PBEsol run on Al4TaTi (#38), substitutional Sn on the Al site (site 4 of 4), 1-in-24 replacement finished: lattice constant a = 3.978 Å, lattice constant b = 3.917 Å, lattice constant c = 12.21 Å, mean distance from the doped site to its 12 nearest neighbours = 2.889 Å, change in volume per atom = 1.174 %
revPBE run on Pb4Tl3CsBr12 (#6) (remark: doubtful: it includes the strain energy of another functional's geometry) finished: energy of formation = -1.04 eV/atom